* CdMg3Te4 (space group Cm): PBEsol mean distance from the Mg site to its 4 nearest neighbours 2.789 Å
* Cd₂Mg₆S₇Se (space group Cm): PBEsol mean distance from the Mg site to its 4 nearest neighbours 2.471 Å
* HgMg3S4 (space group Cm): PBE mean distance from the Mg site to its 4 nearest neighbours 2.472 Å
* HgMg₃S₃Se (space group Pm): PBEsol mean distance from the Mg site to its 4 nearest neighbours 2.477 Å
* MgHgZn2Te4 (space group Cm): PBE mean distance from the Mg site to its 4 nearest neighbours 2.804 Å
* Mg₂N₄SiSn (space group Pc): PBE mean distance from the Mg site to its 4 nearest neighbours 2.120 Å
* Mg2Zn2S3Se (space group Pm): PBE mean distance from the Mg site to its 4 nearest neighbours 2.475 Å
* Cd₅MgS₆ (space group Cm): r²SCAN mean distance from the Mg site to its 4 nearest neighbours 2.451 Å
* Mg5ZnSSe5 (space group Pm): PBE mean distance from the Mg site to its 4 nearest neighbours 2.571 Å
* MgO₂Sn (space group P2₁/m): PBE+D3(BJ) mean distance from the Mg site to its 4 nearest neighbours 2.007 Å
* HgMgS₂ (space group Cm): PBE mean distance from the Mg site to its 4 nearest neighbours 2.479 Å
* Mg₂STe₃Zn₂ (space group Pm): PBEsol mean distance from the Mg site to its 4 nearest neighbours 2.691 Å